When a Cd–Zn defect pair (Cd_{Ga}–Zn_{Ga}) in 3C-gallium(III) phosphide (ground-state configuration in each charge state) is calculated with HSE (remark: a charge isn't stable at this strain; not checked against measurements), the ε(0/-1) − E_VBM at +2% (001) biaxial strain, lowest-energy orientation is -0.004 eV.